Formula	Symmetry	Case	Theory	Remark	Result
tetragonal B2CS	I-42d, #122	-	HSE06	-	lattice constant a 4.130 angstrom; unit cell dimension c 8.173 angstrom; calculated density 3.130 g/cm³; average nearest-neighbor distance 1.719 angstrom; separation of the closest pair of atoms 1.643 angstrom
Ta2W	-	(001)-cut slab, ca. 10 Å thick, outermost tantalum exchanged for vanadium	PBEsol	-	WF 3.70 eV
tetragonal As2GaNi7	I4/mmm, #139	Si(As), 1 out of 10	r2SCAN	-	lattice constant a 3.643 angstrom; unit cell dimension c 18.46 angstrom; average distance from the dopant site to its 8 nearest neighbors 2.285 angstrom; relative change in mean atomic volume -0.504 %
(110) monoclinic TiV5 surface	C2/m, #12	7.3 Å thin film	HSEsol	-	WF 3.85 eV
monoclinic ordered Mg0.5Hg0.25Zn0.25Te	Pm, #6	Mg(i)^0, cell size N_atoms = 32	MS2	-	calculated widest gap in the density of states around EF 0.798 eV; calculated ε(lowest unoccupied) − ε(highest occupied) 0.798 eV
monoclinic Hf2Se10Ti2V	C2/m, #12	2D sheet, 2L	HSE06+D3(BJ)	doubtful: this k-mesh is coarse for a metal	WF 5.99 eV
rhombohedral FeMgO6Sn2	R3, #146	Sn(Fe)^0, cell size N_atoms = 40	r2SCAN	doubtful	electronic DOS in a window of about ±0.4 eV centered on the Fermi energy 0.041 states/eV per atom
trigonal CMo2N3Ta2	P3m1, #156	-	PBEsol	-	electronic DOS in a window of about ±0.4 eV centered on the Fermi energy 0.318 states/eV per atom
hexagonal MoN3Ta2	P-6m2, #187	V(Mo)^0, 24-atom host supercell, chemical potentials taken from the elemental phases	PET-OMAD-S (machine-learned potential)	-	energy of formation 0.51 eV
cubic CuPdSc2	Fm-3m, #225	V(Pd)^0, cell size N_atoms = 32	PBEsol	-	electronic DOS in a window of about ±0.4 eV centered on the Fermi energy 0.803 states/eV per atom
ordered HfS0.5Se1.5	-	V(Hf)^0 (site 3 of 3) in a sheet, 36-atom host supercell, chemical potentials taken from the elemental phases	PET-OMat-S+D3(BJ) (machine-learned potential)	-	energy of formation 7.09 eV
monoclinic AsP	P2_1/m, #11	-	PBEsol+D3(BJ)	-	electronic DOS in a window of about ±0.4 eV centered on the Fermi energy 0.182 states/eV per atom